{"formula": "ordered Ba0.5Ca0.5Au", "sg": "Fm-3m, cubic", "case": "neutral Ca-on-Ba antisite defect (Ca(Ba)), 32-atom cell", "xc": "r²SCAN", "N(E) within ~0.4 eV of EF [states/eV per atom]": 0.637}
{"formula": "Hg3Cd3S4Se2", "sg": "P3m1, trigonal", "case": "As replacing Se (As(Se)) (next to 4 Cd), 1 in 6", "xc": "M06-SX", "remark": "doubtful", "total spin moment per cell [μ_B]": 0.000, "maximum site-projected spin moment [μ_B]": 0.001}
{"formula": "MgRb2Cl2I2", "sg": "I4/mmm, tetragonal", "xc": "r²SCAN", "electron effective mass m* [m_e]": 0.42}
{"formula": "RhIrW (010)", "sg": "P2_1/m, monoclinic", "case": "6.5 Å film", "xc": "r2SCAN+SOC", "remark": "doubtful: it includes the strain energy of another functional's geometry", "surface energy σ [J/m²]": 2.8}
{"formula": "SnRuLa", "case": "(001) surface slab, about 10 Å thick (on the ordered crystal's own axes), with Lu for the outermost La", "xc": "GGA-PBEsol", "⟨dNN⟩ [angstrom]": 2.555, "height difference Δz between the highest and lowest atoms [angstrom]": 7.507, "substituent–host NN distance in the slab [angstrom]": 2.551}
{"formula": "L21 Co2MnSi", "case": "Hf replacing Co (Hf(Co)), 1 in 16", "xc": "PBEsol+DMFT", "highest long-lived on-site d-electron moment in the paramagnetic (PM) phase [μ_B]": 3.301, "max. d-shell μ_inst [μ_B]": 3.502}
{"formula": "GaCdPd10As2", "sg": "Pmmm, orthorhombic", "case": "Ag replacing Pd (Ag(Pd)) (next to 2 As), 5% Ag", "xc": "LDA", "remark": "doubtful: the average over energy may be far from the value at the Fermi level itself, and can even change the other way", "N(E) within ~0.4 eV of EF [states/eV per atom]": 0.244}
{"formula": "Pt3CuAl2", "sg": "P4/mmm", "xc": "r²SCAN", "N(E) within ~0.4 eV of EF [states/eV per atom]": 0.295}
{"formula": "CdBa2Sb2 (100)", "sg": "Cmc2_1, orthorhombic", "case": "9.7 Å film", "xc": "GGA-PBEsol", "electron affinity (EA) [eV]": 2.9}
{"formula": "NbRu2Fe", "sg": "P4/mmm", "case": "(110) surface, 4.4 Å film", "xc": "GGA-PBEsol", "WF [eV]": 4.6}
{"formula": "Al2Co2RhIrTi2", "sg": "P-4m2, tetragonal", "xc": "SOGGA", "N(E) within ~0.4 eV of EF [states/eV per atom]": 0.566, "spin polarization around the Fermi energy [%]": 32.78, "maximum site-projected spin moment [μ_B]": 0.915}
{"formula": "YLaNa2TeS3", "sg": "Pm, monoclinic", "xc": "GGA-PBEsol", "mean interatomic distance between sulfur and its 6 nearest neighbouring atoms [angstrom]": 2.923, "mean interatomic distance between tellurium and its 6 nearest neighbouring atoms [angstrom]": 3.064}
{"formula": "CdHg2SeTe2", "sg": "Cmc21", "xc": "LDA", "calculated Eg [eV]": 0.0}
{"formula": "Al2InMgSr", "sg": "Imm2, orthorhombic", "case": "Ca replacing Sr (Ca(Sr)), 1 in 9", "xc": "r²SCAN", "N(E) within ~0.4 eV of EF [states/eV per atom]": 0.265}
{"formula": "CoFeBaP2", "sg": "I-4m2, tetragonal", "case": "neutral Co-on-Fe antisite defect (Co(Fe)), 25-atom cell", "xc": "GGA-PBEsol", "N(E) within ~0.4 eV of EF [states/eV per atom]": 0.611}
{"formula": "WC-type niobium nitride", "case": "Ge replacing Nb (Ge(Nb)), 1 in 18", "xc": "HSE", "substitution energy E_sub [eV]": 5.4}
{"formula": "Ir3Ta", "sg": "R-3m, rhombohedral", "xc": "HSE", "calculated Eg [eV]": 0.0}
{"formula": "ordered Ta0.25Nb0.75Au2", "sg": "Immm, orthorhombic", "xc": "HSE", "calculated Eg [eV]": 0.0}
{"formula": "PtRh2V3 (110)", "sg": "P4/mmm, tetragonal", "case": "7.6 Å film", "xc": "HSEsol", "remark": "doubtful: it includes the strain energy of another functional's geometry", "surface energy σ [J/m²]": 3.0}
{"formula": "SnHfS3Se (110)", "sg": "Imm2, orthorhombic", "case": "10.4 Å film", "xc": "LDA", "remark": "doubtful: it includes the strain energy of another functional's geometry", "surface energy σ [J/m²]": 0.5}
{"formula": "Ni4Fe3Mn3 (110)", "sg": "P4/mmm, tetragonal", "case": "5.2 Å film", "xc": "GGA-PBEsol", "⟨dNN⟩ [angstrom]": 2.420, "film thickness t from the outermost nuclear positions [angstrom]": 4.147, "shortest nearest-neighbor distance [angstrom]": 2.341}
{"formula": "ScAuZnAl", "sg": "F-43m", "case": "(110) surface, 4.5 Å film", "xc": "r2SCAN+D3(BJ)-ATM+SOC", "WF [eV]": 4.1}
{"formula": "ZnRb2Po2", "sg": "Ibam, orthorhombic", "case": "Ga replacing Zn (Ga(Zn)), 1 in 6", "xc": "SOGGA", "remark": "doubtful: the moment doesn't fit the electron count, so bands are partly filled on this k-mesh", "total spin moment per cell [μ_B]": 0.889, "maximum site-projected spin moment [μ_B]": 0.157}
{"formula": "lead dioxide (PbO2)", "sg": "Pnma, orthorhombic", "case": "Au replacing Pb (Au(Pb)), 1 in 8", "xc": "GGA-PBEsol", "substitution energy E_sub [eV]": 3.2}